| formula | symmetry | theory | result |
|---|---|---|---|
| BiOS | I4/mmm | r2SCAN + spin-orbit coupling | VB spin splitting 0.00 meV; α (VB spin splitting) 0.00 eV Å; spin splitting of the conduction band 0.00 meV; conduction-band spin-splitting coefficient α 0.00 eV Å |
| C8H13NO3S | P21 | r2SCAN + spin-orbit coupling | VB spin splitting 3 meV; spin splitting of the conduction band 0.00 meV |